When the Pb(100) [Fm-3m]/Cu2ZnGeSe4(001) [I-42m] interface is calculated with r2SCAN+rVV10 (remark: this method failed a lab check: work of separation), the work of separation is 0.58 J/m².